Simulation summary

Ta3W5 [Pmm2] | PBEsol | intrinsic resistivity at 300 K: 41.9 μΩ·cm
Heusler LuCu2In [Fm-3m] | PBEsol | intrinsic resistivity at 300 K: 14.0 μΩ·cm
Ti4AuAsC2 [P-6m2], at the lattice parameters of Ti4AuAsN2 | r2SCAN | intrinsic resistivity at 300 K: 55.5 μΩ·cm
V2CuC [R3m], on the lattice of V2RhC | PBEsol | intrinsic resistivity at 300 K: 43.5 μΩ·cm
YAu2AgGa2 [P-3m1] | PBEsol | intrinsic resistivity at 300 K: 30.1 μΩ·cm
Ta2ZrN3 [P63/mmc], at the lattice parameters of Ta2NbN3 | r2SCAN | intrinsic resistivity at 300 K: 24.9 μΩ·cm
RuRh3Al4 [P4/mmm] | PBEsol | intrinsic resistivity at 300 K: 4.7 μΩ·cm
Sr2Pt2In [Immm] | r2SCAN | intrinsic resistivity at 300 K: 28.0 μΩ·cm